* appearance of H⁺ from gaseous HSCH2CH2SH under electron impact (co-products: HSCH2CH2S + 2 e⁻), parent molecule: 1,2-ethanedithiol: r²SCAN-D4//ωB97X-D3(BJ) (remark: not checked against measurements) thermodynamic threshold energy at 0 K 17.17 eV
* the gas-phase dissociative electron attachment e⁻ + CFClI2 → CClI2⁻ + F: PBE0-D3(BJ)//ωB97X-D3(BJ) (remark: not checked against measurements) thermodynamic threshold energy at 0 K 1.98 eV
* gas-phase dissociative ionization e⁻ + AlMe(OMe) → AlMe + OCH3⁺ (rearranged) + 2 e⁻: B2GP-PLYP-D3(BJ)//ωB97X-D3(BJ) (remark: not checked against measurements) thermodynamic threshold energy at 0 K 10.61 eV
* gas-phase dissociative electron attachment e⁻ + VMe2 → VMe⁻ + CH3: r²SCAN-D4//ωB97X-D3(BJ) (remark: not checked against measurements) thermodynamic threshold energy at 0 K 1.82 eV
* gas-phase negative ion formation via e⁻ + AlH2(PH3) → AlH(PH3) + H⁻: CCSD(T)//ωB97X-D3(BJ) (remark: not checked against measurements) thermodynamic threshold energy at 0 K 1.66 eV
* fragmentation of a free CoCl molecule into Co⁺ + Cl⁻ by inelastic electron scattering: r²SCAN-D4//ωB97X-D3(BJ) (remark: not checked against measurements; the double hybrid and the other functionals disagree) thermodynamic threshold energy at 0 K 8.37 eV
* gas-phase dissociative electron attachment e⁻ + SiF3(NEtMe) → SiF2(NEtMe) + F⁻: ωB97M-V//ωB97X-D3(BJ) (remark: not checked against measurements) thermodynamic threshold energy at 0 K 3.67 eV
* gas-phase dissociative ionization e⁻ + SnCl4(NHMe2) → SnCl4 + HNMe2⁺ + 2 e⁻: PBE0-D3(BJ)//ωB97X-D3(BJ) (remark: not checked against measurements) thermodynamic threshold energy at 0 K 8.88 eV